Simulation summary

## (101) W<sub>3</sub>MoCr<sub>2</sub> surface (P4/mmm), 5.8 Å thick layer
r²SCAN+rVV10 results
E<sub>surf</sub>: 3.81 J/m2

## (001) CaCO<sub>3</sub>-IIIb surface (P-1), 12.4 Å thick layer
DFT-HSE06 results
computed smallest direct gap: 6.118 eV

## Fr2AgInCl6 (Fm-3m)
DFT-r2SCAN results
length of lattice vector a: 10.58 Å

## (100) CaCuSn surface (P4/nmm), 4.4 Å thick layer
SOGGA results
remark: doubtful: it includes the strain energy of another functional's geometry
E<sub>surf</sub>: 0.92 J/m2

## (010) Cd<sub>2</sub>STe surface (Pmc2<sub>1</sub>), 7.5 Å thick layer
DFT-HSE06 results
mean NN distance: 2.618 Å
vertical distance between the film's topmost and bottommost nuclei: 5.609 Å
minimum nearest-neighbour distance: 2.558 Å

## Fe2Al3 (I4/mmm)
DFT-r2SCAN results
electronic density of states near the Fermi level (within about 0.2 eV): 0.853 states/eV per atom
maximum spin magnetic moment on a single atom: 0.034 μB

## Na<sub>2</sub>PbMnBr<sub>6</sub> (R3), S<sub>Br</sub> (site 1 of 2), 1 of 18 replaced
DFT-PBEsol results
cell spin magnetic moment: 14 μB
maximum spin magnetic moment on a single atom: 4.440 μB

## Ni4ZnAl (C2/m), (100) surface, 11.5 Å film
DFT-PBEsol results
E<sub>surf</sub>: 2.49 J/m2